crystal; space group; system; method; remark; result
Sr₂CoPtO₆ (strontium cobalt platinum oxide); -; slab cut parallel to the (100) plane, around 8 Å in thickness; DFT-PBEsol; -; "lattice constant a 5.246 Å; lattice constant b 8.498 Å; mean distance to the nearest neighbour 1.994 Å; height between the outermost atoms 7.513 Å"
Hf₄Ru₇Si₆ (hafnium ruthenium silicide); Im-3m; neutral Hf vacancy, 34-atom supercell; WC; -; density of states within about 0.4 eV of the Fermi level 0.719 states/eV per atom
AsFLaRh; P4/nmm; -; DFT (LDA); doubtful: it includes the strain energy of another functional's geometry; energy of formation -2.13 eV/atom
Mo5Ru8Co; Cm; -; GAM; -; density of states within about 0.4 eV of the Fermi level 1.062 states/eV per atom
Mn₃ZnC₂ (manganese zinc carbide); P6₃/mmc; Ni dopant on a Mn site (3-fold site), site fraction 1/24; DFT-HSE06; doubtful: it includes the strain energy of another functional's geometry; substitution energy 0.17 eV
ZrIrCu; Cmcm; (100) surface, 6.3 Å film; DFT (LDA); -; work function 4.26 eV
Ag₆Ni₂RhAu₃ intermetallic; Cmmm; -; AM05; -; calculated band gap 0.00 eV
Hf2C; R-3m; -; DFT-r2SCAN; -; "lattice constant a 3.282 Å; lattice constant c 15.70 Å; density 12.55 g/cm³; mean distance to the nearest neighbour 2.261 Å; shortest distance between two atoms 2.261 Å"
LaAg₂Sn intermetallic; P6₃/mmc; Pb dopant on a Sn site, site fraction 1/8; DFT-PBEsol; -; density of states within about 0.4 eV of the Fermi level 0.616 states/eV per atom
Ta₄AlSi (tantalum aluminum silicide); I422; (100) slab, thickness t = 12.4 Å; DFT-PBEsol; -; calculated band gap 0.00 eV
Ba₂PdAu₆Si (barium palladium gold silicide); R-3m; -; r2SCAN+SOC; -; density of states within about 0.2 eV of the Fermi level 0.381 states/eV per atom
NbPt intermetallic; P4/mmm; -; DFT-HSE06; -; density of states within about 0.4 eV of the Fermi level 0.453 states/eV per atom
chalcopyrite CdP₂Sn; -; Hg dopant on a Cd site, site fraction 1/8; DFT-PBEsol; -; substitution energy 0.41 eV
B3N2As; P3m1; neutral B-on-As antisite (site 2 of 2), 48-atom cell, from the pure elements; AM05; doubtful: it includes the strain energy of another functional's geometry; defect formation energy -3.14 eV
Sc₂Te₃ (scandium telluride); Fddd; (100) slab, thickness t = 6.1 Å; mBEEF; doubtful: it includes the strain energy of another functional's geometry; surface energy 0.62 J/m2
As₄Ca₃P₂Sr₃; P-62m; Ge dopant on a P site, site fraction 1/6; vdW-DF2; doubtful; "net spin moment of the cell 0.499 μB; largest spin moment on one atom 0.092 μB"
Pt₄S₅Se₅Zr; Cm; 2D form, 2-layer; SCAN+rVV10; -; calculated band gap 0.84 eV
La₂Co₂Si (lanthanum cobalt silicide); R-3m; -; DFT-PBEsol; -; density of states within about 0.4 eV of the Fermi level 1.048 states/eV per atom
Zr2CuZn6; -; (0001) film, about 11 Å thick (on the ordered crystal's own axes), with Hg for the outermost Zn; WC; -; density of states within about 0.2 eV of the Fermi level 0.698 states/eV per atom
NaBaIrH₆ (sodium barium iridium hydride); F-43m; neutral Na-on-Ir antisite defect, 72 atoms per supercell, pure elements as reference; PET-OMat-S (machine-learned potential); -; defect formation energy 5.06 eV
MgScGa intermetallic; P31m; Cd dopant on a Ga site (next to 6 Mg and 3 Sc), site fraction 1/9; DFT-PBEsol; -; density of states within about 0.4 eV of the Fermi level 0.422 states/eV per atom
MnAgZn intermetallic; P4/nmm; (100) slab, thickness t = 4.2 Å; DFT (LDA); doubtful: the cell's symmetry or starting geometry may have kept it from a lower structure; net moment 0.12 μB/atom
Br₂Li₄NNa; R-3m; -; DFT (LDA); -; "calculated widest gap near the Fermi level 1.381 eV; calculated gap between filled and empty levels 1.381 eV"
TiTaMo₂ intermetallic; P4mm; neutral Mo-on-Ti antisite defect, 32 atoms per supercell, pure elements as reference; PET-MAD-S 1.6 (machine-learned potential); -; defect formation energy -0.16 eV